Calculated properties

α-strontium germanate was studied in strained cells' stresses (r2SCAN), where its longitudinal modulus CL as entered in AMSET equals 122 GPa.

Within r2SCAN+rVV10, the (210) surface of spinel mercury indium sulfide is found to have a surface energy γ of 0.65 J m⁻².